First-principles data

crystal & case & method & remark & initial-state part of the Al 2p3/2 shift (relative to Al bonded to O and 2 C in gaseous AlMe2(OiPr), after adding the adsorbate-free surface's work function) [eV] \\
\hline
(111)-oriented TiN with O on every N site of the next growth layer and H attached to one of every three such O atoms & Al atom (in C5H14AlO; bonded to O and 2 C, and to O of the surface) of reacted AlMe2(OiPr) (turned into C5H14AlO (with H from the slab, on O)), coverage 1.08 × 10¹⁴ cm⁻² & r²SCAN ΔSCF on r²SCAN+rVV10 geometries & not checked against measurements; an idealized termination; other products may be lower & -0.20 \\